monoclinic Pd2CaP2 in #10
functional: r2SCAN meta-GGA
density of electronic states g(E) within roughly 0.4 eV on either side of the Fermi level: 0.341 states/eV per atom

orthorhombic Sn4La3Ca3 in #38
functional: DFT (PBEsol)
density of electronic states g(E) within roughly 0.4 eV on either side of the Fermi level: 0.651 states/eV per atom

RhAg8 in I4/mmm
functional: r2SCAN meta-GGA
density of electronic states g(E) within roughly 0.4 eV on either side of the Fermi level: 0.402 states/eV per atom

tetragonal ordered TaVGe0.5Si0.5 in #99
functional: DFT-LDA
density of electronic states g(E) within roughly 0.4 eV on either side of the Fermi level: 0.580 states/eV per atom

rhombohedral Ga3RuMg2 in #166
functional: optPBE-vdW
density of electronic states g(E) within roughly 0.4 eV on either side of the Fermi level: 0.400 states/eV per atom

monoclinic In5Pt in #11, (100) surface plane, 8.3 Å film
functional: r2SCAN meta-GGA
density of electronic states g(E) within roughly 0.4 eV on either side of the Fermi level: 0.457 states/eV per atom

orthorhombic SnZnAgZr in #47, V_{Zr}^0, 32-atom cell
functional: HSE06 hybrid DFT
density of electronic states g(E) within roughly 0.4 eV on either side of the Fermi level: 0.344 states/eV per atom

tetragonal Sn4AgPd in #123, Ge_{Sn}, 1 in 16
functional: DFT (PBEsol)
density of electronic states g(E) within roughly 0.4 eV on either side of the Fermi level: 0.461 states/eV per atom

diamond cubic Sn, Pt_{Sn}, 1 in 32
functional: r2SCAN+rVV10
density of electronic states g(E) within roughly 0.4 eV on either side of the Fermi level: 0.238 states/eV per atom

trigonal Co2YP2 in #164
functional: HISS
density of electronic states g(E) within roughly 0.4 eV on either side of the Fermi level: 0.394 states/eV per atom

tetragonal ordered Ta0.5Nb0.5Ni4Al in #115
functional: r2SCAN meta-GGA
density of electronic states g(E) within roughly 0.4 eV on either side of the Fermi level: 0.802 states/eV per atom
excess enthalpy over a mechanical mixture of F-43m NbNi4Al and F-43m TaNi4Al: -0.291 meV per atom

monoclinic NiTi2ZrSi4 in #6, V_{Ni}^0, 32-atom cell
functional: HSE06 hybrid DFT
density of electronic states g(E) within roughly 0.4 eV on either side of the Fermi level: 0.372 states/eV per atom

orthorhombic Cu3AuBa2As4 in #21, Sn_{As} (site 1 of 3), 1 in 12
functional: r2SCAN+SOC
density of electronic states g(E) within roughly 0.4 eV on either side of the Fermi level: 0.350 states/eV per atom

tetragonal AuVTi2 in #123
functional: DFT (PBEsol)
density of electronic states g(E) within roughly 0.4 eV on either side of the Fermi level: 1.149 states/eV per atom

hexagonal Ga2CoTi6 in #189, Mn_{Ti} (14-fold site), 8.33% Mn
functional: r2SCAN meta-GGA
density of electronic states g(E) within roughly 0.4 eV on either side of the Fermi level: 0.929 states/eV per atom
electron spin polarization in an energy window around EF: 5.31 %
maximum site-projected spin moment: 3.634 μB

orthorhombic Zn2Au5Mn in #55, Mn_{Zn}^0, 32-atom cell
functional: r2SCAN+rVV10
density of electronic states g(E) within roughly 0.4 eV on either side of the Fermi level: 0.333 states/eV per atom
electron spin polarization in an energy window around EF: -16.03 %
M_tot per cell: 21.62 μB
maximum site-projected spin moment: 4.333 μB

1T-TiSe2 in P-3m1
functional: HSEsol
density of electronic states g(E) within roughly 0.4 eV on either side of the Fermi level: 0.162 states/eV per atom

ZrNb2Si2C5 in P3m1, Sn substituting for C (next to 4 Nb), 1 in 20
functional: WC
density of electronic states g(E) within roughly 0.4 eV on either side of the Fermi level: 0.272 states/eV per atom

orthorhombic Ga5Rh6Sc in #65
functional: optB88-vdW
density of electronic states g(E) within roughly 0.4 eV on either side of the Fermi level: 0.382 states/eV per atom

Au5In9Sn in Cm
functional: OFR2
density of electronic states g(E) within roughly 0.4 eV on either side of the Fermi level: 0.335 states/eV per atom

monoclinic CuPd8Y3 in #8
functional: HSE06 hybrid DFT
density of electronic states g(E) within roughly 0.4 eV on either side of the Fermi level: 0.360 states/eV per atom

Ti2IrRhCo2Al2 in P-4m2, Hf substituting for Ti, 1 in 8
functional: r2SCAN+rVV10
density of electronic states g(E) within roughly 0.4 eV on either side of the Fermi level: 0.297 states/eV per atom
electron spin polarization in an energy window around EF: 95.59 %
M_tot per cell: 8 μB
maximum site-projected spin moment: 1.286 μB

monoclinic InHf4N in #10, Sn_{Hf} (site 3 of 5), 12.5% Sn
functional: AM05
remark: doubtful: the average over energy may be far from the value at the Fermi level itself, and can even change the other way
density of electronic states g(E) within roughly 0.4 eV on either side of the Fermi level: 0.551 states/eV per atom

hexagonal PdIrMg4Ge2 in #187, V_{Pd}^0, 32-atom cell
functional: HSE06 hybrid DFT
density of electronic states g(E) within roughly 0.4 eV on either side of the Fermi level: 0.189 states/eV per atom